Task: estimate the r²SCAN result for Co13Ir2 [P-1].
Answer: net magnetic moment 1.75 μB per atom